Simulation summary

At the TASK level, O-vacancy defect near the interface of an amorphous ZrO2 film on amorphous SiO2 (z = 5.6 Å into a-SiO2 (z = 0 at interface 2), bonding neighbors: 2 Si) (remark: one site in one model; a metastable level in HSE06; includes a wider rearrangement of the stack; not converged with the cell's size; the same calculation in HSE06 missed its lab check) shows a (+2/+1) charge transition level above the a-ZrO2 VBM of 2.59 eV.
At the HISS level, an O vacancy with added H near the interface of amorphous ZrO2 on amorphous Al2O3 (5.2 Å into the amorphous Al2O3 from interface 1) (remark: one site in one model; the passivant doesn't stay bonded at the defect; a nearby site is lower; a lower state of another sort isn't counted; includes a wider rearrangement of the stack; its depth differs with its charge; the same calculation in HSE06 missed its lab check) shows a (+3/+1) charge transition level above the a-ZrO2 VBM of 3.14 eV.